Simulation summary

formula & space group & theory & bulk-to-shear modulus ratio & compressional wave velocity [km/s] & S-wave velocity VS [km/s] & mean sound velocity vm [km/s] & Debye temperature TD [K] & minimum phonon thermal conductivity [W/m-K] \\
\hline
NbZrO₄F & No. 17 & r2SCAN meta-GGA & 2.24 & 7.15 & 3.79 & 4.23 & 531 & 1.5 \\